1. the gas-phase dissociation RuF⁻ → Ru⁻ + F: ωB97M-V//ωB97X-D3(BJ) (remark: not checked against measurements; unsure, as CCSD(T) disagrees; includes a large, rough spin-orbit shift; an atom's spin-orbit lowering may be too small) reaction energy for dissociation at 0 K 4.73 eV
2. gas-phase dissociation MoMe6⁺ (in loosely held pieces) → MoMe5⁺ (rearranged) + CH3: ωB97M-V//ωB97X-D3(BJ) (remark: not checked against measurements) reaction energy for dissociation at 0 K 1.99 eV
3. gas-phase fragmentation of PO(OH)⁺ to O⁺ and neutral P(OH): ωB97M-V//ωB97X-D3(BJ) (remark: not checked against measurements; unsure, as CCSD(T) disagrees) reaction energy for dissociation at 0 K 10.03 eV
4. cleavage of free W(CO)4(PF3)⁺ into W(CO)3(PF3) and CO with the charge remaining on W(CO)3(PF3): ωB97M-V//ωB97X-D3(BJ) (remark: not checked against measurements; far from the other functionals) reaction energy for dissociation at 0 K 1.79 eV
5. the gas-phase dissociation ZnEtCl⁺ → ZnCl + C2H5⁺: ωB97M-V//ωB97X-D3(BJ) (remark: not checked against measurements) reaction energy for dissociation at 0 K 1.42 eV
6. gas-phase fragmentation of FeH(CO)3⁺ to H⁺ and neutral Fe(CO)3: ωB97M-V//ωB97X-D3(BJ) (remark: not checked against measurements; far from the other functionals) reaction energy for dissociation at 0 K 8.66 eV
7. the gas-phase dissociation TeMe(SiH3)⁻ (in loosely held pieces) → TeMe⁻ + SiH3: ωB97M-V//ωB97X-D3(BJ) (remark: not checked against measurements) reaction energy for dissociation at 0 K 1.18 eV
8. dissociation of gaseous IrF2(OH)⁻ into IrF2 and OH⁻: ωB97M-V//ωB97X-D3(BJ) (remark: not checked against measurements) reaction energy for dissociation at 0 K 3.38 eV
9. gas-phase dissociation MoCp(NH2)⁺ → Mo(NH2) + Cp⁺: ωB97M-V//ωB97X-D3(BJ) (remark: not checked against measurements; a structure keeps a stray imaginary mode) reaction energy for dissociation at 0 K 6.18 eV
10. gas-phase dissociation AlMeCl2⁻ → AlMeCl + Cl⁻: ωB97M-V//ωB97X-D3(BJ) (remark: not checked against measurements) reaction energy for dissociation at 0 K 2.28 eV
11. the gas-phase dissociation GaMe(NHtBu)⁻ → GaMe + NHtBu⁻: ωB97M-V//ωB97X-D3(BJ) (remark: not checked against measurements) reaction energy for dissociation at 0 K 2.32 eV
12. the gas-phase dissociation Al(iBu)3⁻ → Al(iBu)2 + iBu⁻: ωB97M-V//ωB97X-D3(BJ) (remark: not checked against measurements; the ion is at best metastable) reaction energy for dissociation at 0 K 3.42 eV
13. gas-phase dissociation NMe2Pr⁺ → (CH3)2NCH2CH2⁺ (rearranged) + CH3, parent molecule: N,N-dimethylpropylamine: ωB97M-V//ωB97X-D3(BJ) (remark: not checked against measurements) reaction energy for dissociation at 0 K 0.90 eV
14. gas-phase dissociation SnCl3(OSiMe3)⁺ → SnCl2(OSiMe3)⁺ (rearranged) + Cl: ωB97M-V//ωB97X-D3(BJ) (remark: not checked against measurements) reaction energy for dissociation at 0 K 1.01 eV
15. gas-phase dissociation Y(MeCp)⁺ → Y + MeCp⁺: ωB97M-V//ωB97X-D3(BJ) (remark: not checked against measurements; an atom's spin-orbit lowering may be too small; a ground state's spin is unsure) reaction energy for dissociation at 0 K 6.50 eV
16. dissociation of WOI2⁻ into WI2⁻ and O in the gas phase: ωB97M-V//ωB97X-D3(BJ) (remark: not checked against measurements) reaction energy for dissociation at 0 K 7.37 eV
17. gas-phase dissociation SH(OMe)⁺ → SH + OCH3⁺ (rearranged): ωB97M-V//ωB97X-D3(BJ) (remark: not checked against measurements) reaction energy for dissociation at 0 K 0.88 eV
18. gas-phase dissociation i-C3F7I⁺ → i-C3F7⁺ + I, parent molecule: heptafluoro-2-iodopropane: ωB97M-V//ωB97X-D3(BJ) (remark: not checked against measurements) reaction energy for dissociation at 0 K 1.82 eV
19. anion dissociation (ZrF2Cl2⁻ → ZrFCl2 + F⁻, gas phase): ωB97M-V//ωB97X-D3(BJ) (remark: not checked against measurements) reaction energy for dissociation at 0 K 4.40 eV
20. dissociation of WH2Cl3⁻ into WH2Cl2⁻ and Cl in the gas phase: ωB97M-V//ωB97X-D3(BJ) (remark: not checked against measurements) reaction energy for dissociation at 0 K 4.05 eV
21. gas-phase dissociation AlMe2(nBu)⁺ → AlMe2⁺ + nBu: ωB97M-V//ωB97X-D3(BJ) (remark: not checked against measurements) reaction energy for dissociation at 0 K 1.32 eV
22. the gas-phase dissociation YCp⁺ → Y⁺ + Cp: ωB97M-V//ωB97X-D3(BJ) (remark: not checked against measurements; a ground state's spin is unsure; spin-contaminated) reaction energy for dissociation at 0 K 4.67 eV
23. anion dissociation (MoF2(OH)⁻ → MoF(OH) + F⁻, gas phase): ωB97M-V//ωB97X-D3(BJ) (remark: not checked against measurements; a ground state's spin is unsure) reaction energy for dissociation at 0 K 3.15 eV
24. gas-phase Cl-loss channel [PFCl2]⁺ → [PFCl]⁺ + Cl: ωB97M-V//ωB97X-D3(BJ) (remark: not checked against measurements) reaction energy for dissociation at 0 K 1.94 eV